Task: estimate the r2SCAN with hybrid band edges result for amorphous Ti0.9Zn0.1O1.9 on GaN (remark: a learned potential made the glass; this method missed its lab check).
Answer: valence band offset (barrier for holes) 0.93 eV

Task: estimate the r2SCAN with hybrid band edges result for a film of Sc0.8Si0.2O1.6 on GaN (remark: a learned potential made the glass; this method missed its lab check).
Answer: valence band offset (barrier for holes) 0.926 eV

Q: What does r2SCAN with hybrid band edges give for a film of Ti0.9Si0.1O2 on GaN (remark: a learned potential made the glass; this method missed its lab check)?
A: The valence band offset (barrier for holes) is 1.289 eV.

Task: estimate the r2SCAN with hybrid band edges result for a film of TiO1.22N0.52 on GaN (remark: a learned potential made the glass; this method missed its lab check).
Answer: valence band offset (barrier for holes) -0.089 eV

Task: estimate the r2SCAN with hybrid band edges result for a film of Ti0.9Ca0.1O1.9 on GaN (remark: a learned potential made the glass; this method missed its lab check).
Answer: valence band offset (barrier for holes) 1.079 eV

Task: estimate the r2SCAN+rVV10 with HSE06 band edges result for the MoSi2 (001) (I4/mmm)/GeTe (11-20) (R3m) interface (remark: this method failed a lab check: a barrier's change between two metals on one substrate).
Answer: Φ_Bp -0.06 eV

Task: estimate the r2SCAN+rVV10 with HSE06 band edges result for the HfSi2 (010) (Cmcm)/GeTe (11-20) (R3m) interface (remark: this method failed a lab check: a barrier's change between two metals on one substrate).
Answer: Φ_Bp 0.06 eV